Computed values

Q: What does rev-vdW-DF2 give for CCHCHCHCCC adsorbed on Al/Ru-terminated RuAl(110)?
A: The net charge of the adsorbed species by Bader analysis is -2.08 e, the work function shift on adsorption at 1 adsorbate per 1.01 nm² is -0.38 eV and the ω$_{max}$ of the adsorbate (harmonic) is 3078 cm^-1.